Calculated properties

| crystal | case | functional | remark | ε(+1/0) − E_VBM, Ge [eV] |
|---|---|---|---|---|
| regular Ge-Ge bond near the GeO2/Ge(001) interface with an N atom added | at a depth of 1.1 Å in the Ge from interface 1 | HSE06 | one site in one model; a metastable level; the defect moves or rebonds away from this site; includes a wider rearrangement of the stack; this method missed its lab check | 0.42 |